Calculated properties

| compound | space group | functional | result |
|---|---|---|---|
| Ba2HI2F | P-4m2 | r2SCAN with spin–orbit coupling | valence-band spin-splitting energy 50 meV; k-linear spin-splitting coefficient of the valence band 0.31 eV Å; conduction-band spin splitting 0.00 meV; k-linear conduction-band spin-splitting coefficient 0.06 eV Å |
| Hf3Cu2Al4 | C2/m | r2SCAN meta-GGA | real dielectric function ε1(633 nm) 2.8; imaginary dielectric function ε2(633 nm) 18 |